Computed values

wolframite-type scandium tantalate, (001) surface plane, 10.3 Å film | LDA | calculated bandgap energy: 3.18 eV
tin(IV) sulfide (Fd-3m), (001) surface plane, 10.6 Å film | PBE0@PBE | calculated bandgap energy: 2.48 eV; vs measured: bulk SnS2 (hexagonal, P-3m1): band gap 2.22 eV (300 K)
TaWMo2 (Cmm2) | r²SCAN+SOC | calculated bandgap energy: 0.00 eV
Ga2CS (R3m), (11-20) surface, 8.8 Å film | GLLB-SC | calculated bandgap energy: 1.89 eV
Mg4ZnO5 (I4/m), (110) surface plane, 4.7 Å film | PBEsol | calculated bandgap energy: 1.91 eV
A-type yttrium(III) oxide (P-3m1), (11-20) surface plane, 3.6 Å film | PBEsol | calculated bandgap energy: 2.85 eV; vs measured: bulk Y2O3 (Ia-3): band gap 5.6 eV (approximate)
zircon (ZrSiO4) | PBEsol | calculated bandgap energy: 4.70 eV; vs measured: band gap 6.5 eV (body-centred tetragonal, approximate)
ZrSn3Se8, sheet | LDA | calculated bandgap energy: 0.15 eV